Calculated properties

Q: What does DFT (PBEsol) give for Co4NaKSe4 (space group #12)?
A: The density of states within about 0.2 eV of the Fermi level is 0.804 states/eV per atom, the spin polarisation near the Fermi level is 29.40 % and the largest spin moment on one atom is 0.919 μB.

Q: What does DFT-LDA give for CuCoZr2 (space group #6) (+0.75% uniaxial strain along [001])?
A: The density of states within about 0.2 eV of the Fermi level is 0.902 states/eV per atom and the mean Fermi velocity is 2.294 10⁵ m/s.

Q: What does DFT (PBE) give for MnTiLa2S6 (space group #225)?
A: The density of states within about 0.2 eV of the Fermi level is 0.433 states/eV per atom and the largest spin moment on one atom is 2.604 μB.

Task: estimate the DFT (PBE) result for Mo3WTa3 (space group #160) (remark: doubtful: the k-mesh, or the interpolation on it, may be too coarse).
Answer: density of states within about 0.2 eV of the Fermi level 0.485 states/eV per atom